Computed values

orthorhombic ordered Cs<sub>0.9375</sub>Na<sub>0.0625</sub>CaIBr<sub>2</sub> [Fmm2] was studied in r2SCAN0, where its magnetic moment equals 0.0 μB/atom.

orthorhombic Cd<sub>2</sub>HoNaO<sub>4</sub> [Cmmm] was studied in DFT (r2SCAN) (remark: 4f moments left out), where its magnetic moment equals 0.0 μB/atom.

orthorhombic Ga<sub>32</sub>As<sub>8</sub>P<sub>23</sub>N [C222] was studied in r2SCANh, where its magnetic moment equals 0.0 μB/atom.

Within HSE06+D3, GaAlTe2 [P63mc] is found to have a magnetic moment of 0.0 μB/atom.

Within DFT (r2SCAN), trigonal Ti<sub>9</sub>Si<sub>2</sub>C<sub>6</sub> [P-31m] is found to have a magnetic moment of 0.0 μB/atom.

Within hybrid DFT (HSE06), tetragonal CdCa<sub>2</sub>SrO<sub>4</sub> [I4/mmm] is found to have a magnetic moment of 0.0 μB/atom.

tetragonal LiCsO [P4/nmm] was studied in optB86b-vdW, where its magnetic moment equals 0.0 μB/atom.

Within DFT (r2SCAN), cubic Cs<sub>2</sub>B<sub>12</sub>H<sub>12</sub> [Fm-3] is found to have a magnetic moment of 0.0 μB/atom.

Within DFT (PBEsol), Ca8PbCu7F32 [Cmmm] is found to have a magnetic moment of 0.0 μB/atom.

orthorhombic IrCe<sub>4</sub>O<sub>9</sub> [Fmmm] was studied in DFT (r2SCAN) (remark: the magnetic order is undecided), where its magnetic moment equals 0.1 μB/atom.

Within DFT (r2SCAN), orthorhombic ScLuO<sub>3</sub> [Pnma] is found to have a magnetic moment of 0.0 μB/atom.

tetragonal Y<sub>4</sub>ON<sub>3</sub> [P4/mmm] was studied in DFT (r2SCAN), where its magnetic moment equals 0.0 μB/atom.